Computed values

rev-vdW-DF2 gives Ru(PhEt)(chd) adsorbed on Ru(10-15) (PhEt: ethylbenzene, chd: 1,3-cyclohexadiene) (remark: a bond is so stretched that an adsorbate may be little more than its pieces; some starts fell apart, so it may be short-lived) a shortest Ru(adsorbate)–Ru(surface) bond length of 2.54 angstrom, a shortest C-Ru distance (adsorbate C, surface Ru) of 2.14 angstrom, a longest C–C bond in the adsorbed species of 1.54 angstrom, an adsorbate Ru–H bond length of 1.99 angstrom and an adsorbate Ru–C bond length of 2.14 angstrom.